Calculated properties

1. rhombohedral CrBr$_{3}$: r2SCAN+U+rVV10 site-averaged Cr spin moment (incl. induced contributions) 3 Bohr magnetons
2. Sc$_{6}$Mn$_{2}$Ga (Immm, no. 71): r2SCAN meta-GGA minimum Mn–Mn interatomic distance 2.45 Å, shortest Sc–Mn bond length 2.64 Å, shortest Sc–Ga bond length 2.91 Å
3. CsYMgCl6 (P312): r2SCAN + SOC valence-band spin splitting 0.00 meV, conduction-band spin splitting 29 meV
4. Cs2CaMnBr6 (P-3m1): r2SCAN+U+rVV10 m*$_{DOS}$ (electrons) 5.9 m₀, conduction band effective density of states N$_{c}$ at 300 K 3.6e+20 per cm³, separation between the lowest conduction band and the next one of the same spin 0.34 eV, m$_{h}$* 2.1 m₀, m*$_{DOS}$,h 4.6 m₀, hole effective density of states (Nv) at 300 K 2.5e+20 per cm³
5. ScHBr$_{2}$ (P6$_{3}$/mmc, no. 194): HSE06 hybrid DFT computed minimum direct band gap 3.71 eV, computed electronic band gap E$_{g}$ with SOC included 3.50 eV
6. Ca$_{3}$LaZn$_{8}$ (P3m1, no. 156): r2SCAN meta-GGA optical absorption per unit volume of a small spherical particle in water between 400 and 700 nm 18 μm²/μm³, optical absorption per unit volume of a small spherical particle in water between 700 and 1350 nm 3.7 μm²/μm³
7. CrGa (R$\bar{3}$m, no. 166): r2SCAN meta-GGA Cr 3d orbital occupancy per atom 5.0, occupied Cr 3d band center relative to the Fermi level -2.26 eV, Ga 4s orbital occupancy per atom 1.1, occupied Ga 4s band center relative to the Fermi level -6.68 eV, Ga 4p orbital occupancy per atom 2.2, occupied Ga 4p band center relative to the Fermi level -3.62 eV
8. MgHf (P4/nmm): r2SCAN meta-GGA volume per atom 22.5 A^3/atom